formula, symmetry, method, average DOS within approximately ±0.2 eV of the Fermi level [states/eV per atom], avg. Fermi velocity v_F [10⁵ m/s]
NbCu2, Immm, r2SCAN, 0.393, 4.773
InAu2Al, P4/mmm, r2SCAN, 0.364, 11.10